Crystal, Case, Method, Remark, Lower bound on log10 of the ratio of the uptake rate on bare SiGe to that on SiO2 at 500 °C, Lower bound on log10 of the ratio of the uptake rate on bare SiGe to that on SiO2 at 600 °C, Upper bound on the base-10 logarithm of the ratio of the uptake rate on adsorbate-free SiGe to that on SiO2 at 500 °C, Upper bound on the base-10 logarithm of the ratio of the uptake rate on adsorbate-free SiGe to that on SiO2 at 600 °C
"bare Si0.5Ge0.5(100), with buckled dimers (p(2×2)) versus amorphous SiO2 with 4.1 OH per nm²", "initial uptake of Ge2H6 with no inhibitor, precursor gas at 10 Pa", transition-state theory on HSE06-D3(BJ)//r2SCAN+rVV10 (no better than guessing on published processes), "r2SCAN+rVV10 missed its lab check on sticking probabilities; first steps on ideal surfaces, not a film's selectivity; one patch of a glass that a learned potential made; the limits are for a further step that takes 1 s or no time; the slab has a lower form; this approach missed its lab check on selectivity; uptake on bare SiGe may be too low", 9.4, 7.9, 11.0, 9.7